Compound & Symmetry & System & expt. & Theory & Remark & Result \\
\hline
ZrPtAl & P-62m & -3% uniaxial strain along [1-100], other dimensions held & - & r2SCAN & - & mean nearest-neighbour distance 2.640 Å; shortest Al–X distance (X in the first shell) 2.558 Å; maximum first-shell bond length around aluminum 3.166 Å \\
InZr$_3$N & Pm-3m & -3% axial strain along [001] at fixed cross-section & - & r2SCAN & - & mean nearest-neighbour distance 2.405 Å; shortest N–X distance (X in the first shell) 2.187 Å; maximum first-shell bond length around nitrogen 2.255 Å \\
RhHf$_2$ & I4/mmm & at the lattice parameters of Ti$_2$Rh & - & r2SCAN & - & mean nearest-neighbour distance 2.660 Å; average of the 14 shortest interatomic distances from the Hf site 2.898 Å \\
VSn2S2Se4 & C2/m & on the lattice of TaSn2S2Se4 & - & r2SCAN+rVV10 & - & mean nearest-neighbour distance 2.562 Å; average of the 6 shortest interatomic distances from the V site 2.564 Å \\
GaCo$_4$Mg$_3$ & P4/mmm & at the lattice parameters of Mg$_3$Rh$_4$Ga & - & PBEsol & - & mean nearest-neighbour distance 2.619 Å; avg. 1NN shell distance (Co site) 2.747 Å \\
SnRu$_8$Zr$_4$Ge$_3$ & Pm-3m & at the lattice parameters of Ti$_4$Ru$_8$SnGe$_3$ & - & r2SCAN & - & mean nearest-neighbour distance 2.625 Å; average of the 8 shortest interatomic distances from the Zr site 2.642 Å \\
Nb6WSi & Pm-3 & on the lattice of V6WSi & - & r2SCAN & - & mean nearest-neighbour distance 2.442 Å; average of the 14 shortest interatomic distances from the Nb site 2.765 Å \\
Pb$_3$RuY$_3$Ge$_2$ & P-62m & at the lattice parameters of Y$_3$RuGa$_3$Ge$_2$ & - & r2SCAN & - & mean nearest-neighbour distance 2.747 Å; average of the 6 shortest interatomic distances from the Pb site 2.804 Å \\
ReWCr10 & P-1 & +3% biaxial strain in the (001) plane, other dimensions held & - & r2SCAN & - & mean nearest-neighbour distance 2.514 Å; shortest Re–X distance (X in the first shell) 2.570 Å; maximum first-shell bond length around rhenium 2.980 Å \\
Mg2Hg2STe3 & R3m & on the lattice of Cd2Hg2STe3 & - & r2SCAN & - & mean nearest-neighbour distance 2.711 Å; average of the 4 shortest interatomic distances from the Mg site 2.758 Å \\
Sn$_2$TiSc$_3$N$_2$ & P3m1 & +1.6% biaxial strain parallel to (0001), zero out-of-plane strain & - & r2SCAN & - & mean nearest-neighbour distance 2.423 Å; shortest N–X distance (X in the first shell) 2.178 Å; maximum first-shell bond length around nitrogen 2.247 Å \\
Fe$_3$W$_2$Si & P6$_3$/mmc & up-up-down spin configuration & - & PBEsol & - & mean nearest-neighbour distance 2.442 Å \\
Al$_2$Ag$_3$Co$_2$ & C2/m & -2.4% biaxial strain parallel to (001), zero out-of-plane strain & - & r2SCAN & - & mean nearest-neighbour distance 2.492 Å; shortest Ag–X distance (X in the first shell) 2.604 Å; maximum first-shell bond length around silver 3.002 Å \\
Ti$_2$TaHfO$_8$ & C2/m & +4.5% biaxial strain parallel to (001), zero out-of-plane strain & - & r2SCAN & - & mean nearest-neighbour distance 2.044 Å; shortest O–X distance (X in the first shell) 2.024 Å; maximum first-shell bond length around oxygen 2.131 Å \\
hcp Ar & - & - & a = 3.76, c = 6.141 Å (β, hP2, below 83.8 K) & HSE06+D3 & doubtful: two programs disagree under rVV10 & mean nearest-neighbour distance 3.949 Å; a-axis lattice constant 3.949 Å; cell parameter along the c axis 6.455 Å; average of the 12 shortest interatomic distances from the Ar site 3.950 Å \\
Fe2MnNi & Fm-3m & on the lattice of Fe2MnPt & - & r2SCAN & - & mean nearest-neighbour distance 2.589 Å; average of the 8 shortest interatomic distances from the Ni site 2.589 Å \\